Simulation summary

r2SCAN+U predicts that MgMnO₆Ta (P4₂nm) has a maximum ρλ over the transport axes of 545 ×10⁻¹⁶ Ω m² and a spin polarization of the current of 100 %.
r2SCAN predicts that BiCoHf₃ (P2₁/m) has a maximum ρλ over the transport axes of 41.8 ×10⁻¹⁶ Ω m².
r2SCAN gives AgAl₂LaZn (I4̄m2) a maximum ρλ over the transport axes of 15.3 ×10⁻¹⁶ Ω m².
r2SCAN gives FeIr₅Rh₂ (I4/mmm) a maximum ρλ over the transport axes of 11.1 ×10⁻¹⁶ Ω m².
r2SCAN predicts that In₈Na₂Pd (P4/mmm) has a maximum ρλ over the transport axes of 18.0 ×10⁻¹⁶ Ω m².
r2SCAN predicts that BSZr₂ (R3̄m) has a maximum ρλ over the transport axes of 39.9 ×10⁻¹⁶ Ω m².
r2SCAN predicts that Ag₅Au₆Ge (Immm) has a maximum ρλ over the transport axes of 14.1 ×10⁻¹⁶ Ω m².
r2SCAN predicts that YSc2Ni (Immm) has a maximum ρλ over the transport axes of 14.6 ×10⁻¹⁶ Ω m².
r2SCAN predicts that CuTi₂Zn (P4/mmm) has a maximum ρλ over the transport axes of 10.5 ×10⁻¹⁶ Ω m² and a spin polarization of the current of -15 %.
r2SCAN predicts that Ca3NiSi3 (C2/m) has a maximum ρλ over the transport axes of 52.2 ×10⁻¹⁶ Ω m².
r2SCAN predicts that Sc2NbC2 (C2/c) has a maximum ρλ over the transport axes of 36.5 ×10⁻¹⁶ Ω m².
r2SCAN+rVV10 gives PdBi2 (I4/mmm) a maximum ρλ over the transport axes of 14.3 ×10⁻¹⁶ Ω m².
r2SCAN predicts that Al₃La₂Pt (R3̄m) has a maximum ρλ over the transport axes of 18.1 ×10⁻¹⁶ Ω m².
r2SCAN predicts that Ga₂NiTi₂ (P4/mbm) has a maximum ρλ over the transport axes of 32.7 ×10⁻¹⁶ Ω m².
r2SCAN predicts that Hf3Ir2Si3 (Cmcm) has a maximum ρλ over the transport axes of 19.1 ×10⁻¹⁶ Ω m².
r2SCAN gives Sc3Mg3Pt2 (P-62m) a maximum ρλ over the transport axes of 18.8 ×10⁻¹⁶ Ω m².
r2SCAN gives B₃Ni₆Zn (Cmc2₁) a maximum ρλ over the transport axes of 34.9 ×10⁻¹⁶ Ω m².
r2SCAN gives V4Rh3Pt2 (C2/m) a maximum ρλ over the transport axes of 24.6 ×10⁻¹⁶ Ω m².
r2SCAN predicts that HfPRu (Pnma) has a maximum ρλ over the transport axes of 20.8 ×10⁻¹⁶ Ω m².
r2SCAN predicts that Hf₂Nb₂Ru (I4/mmm) has a maximum ρλ over the transport axes of 26.6 ×10⁻¹⁶ Ω m².
r2SCAN+rVV10 gives CNb₂SeTe (P3m1) a maximum ρλ over the transport axes of 271 ×10⁻¹⁶ Ω m².
r2SCAN predicts that AgIn₂Sr₂ (C2/m) has a maximum ρλ over the transport axes of 52.1 ×10⁻¹⁶ Ω m².
r2SCAN predicts that Al₂La₈Si (C2/m) has a maximum ρλ over the transport axes of 39.9 ×10⁻¹⁶ Ω m².
r2SCAN predicts that Ni₂RhZn₆ (P3̄m1) has a maximum ρλ over the transport axes of 14.3 ×10⁻¹⁶ Ω m².
r2SCAN gives Ga₃Ni₂RuSc₃ (P6̄2m) a maximum ρλ over the transport axes of 23.2 ×10⁻¹⁶ Ω m².
r2SCAN predicts that CoRhP (P4/nmm) has a maximum ρλ over the transport axes of 26.4 ×10⁻¹⁶ Ω m².
r2SCAN predicts that MnRhTa₂ (P4/mmm) has a maximum ρλ over the transport axes of 15.8 ×10⁻¹⁶ Ω m² and a spin polarization of the current of 51 %.
r2SCAN predicts that Ag₂Al₁₀Sr (Fmmm) has a maximum ρλ over the transport axes of 17.9 ×10⁻¹⁶ Ω m².
r2SCAN gives Mg3Ga2Sn (P4/mmm) a maximum ρλ over the transport axes of 9.60 ×10⁻¹⁶ Ω m².
r2SCAN predicts that Mg5InAl (C2/c) has a maximum ρλ over the transport axes of 15.7 ×10⁻¹⁶ Ω m².
r2SCAN gives LaPdSi (P2₁/c) a maximum ρλ over the transport axes of 86.4 ×10⁻¹⁶ Ω m².
r2SCAN gives Ba₂Sn₅Zn₃ (Ibam) a maximum ρλ over the transport axes of 94.8 ×10⁻¹⁶ Ω m².